Within DD-RSH-CAM with spin-orbit coupling, cubic cesium hexabromostannate is found to have a calculated difference between the lowest direct and fundamental band gaps (E_dir − Eg) in DD-RSH-CAM of 0.00 eV.

Experiment gives WO2Br2 (phase not stated) a formation enthalpy of -1.473 eV/atom (single crystal). WO₂Br₂ (tungsten dioxydibromide) (#42) was studied in r2SCAN+rVV10, where its ΔEf equals -1.6 eV per atom.

MgPdPtCu (I4/mmm) was studied in r²SCAN, where its ΔEf equals -0.5 eV per atom.

Within r2SCAN with spin-orbit coupling, AgI (silver iodide) (#8) is found to have a VB-edge spin splitting Δv from r2SCAN of 0.000 meV, a valence-band-edge Rashba constant calculated with r²SCAN of 0.03 eV Å, a CB-edge spin splitting Δc from r2SCAN of 0.000 meV, an αR (CBM, r2SCAN) of 0.14 eV Å and a single-axis share of the spin texture at the conduction band minimum in r²SCAN of 56 %.

Na2Li2Sn3S8 (P-4) was studied in r²SCAN, where its cell volume per atom equals 25 Å3/atom.

Within r²SCAN, NaFeS₂ (#8) is found to have a mass density of 2.66 g cm⁻³, an energy above the convex hull of competing phases of 40 meV atom⁻¹ and an E_coh per atom of 3.78 eV per atom.

Rh2PdH5 (P3m1) was studied in r²SCAN, where its Bader charge on H equals -0.14 e.

cubic spinel cobalt ferrite was studied in r²SCAN, where its cell volume per atom equals 11 Å3/atom.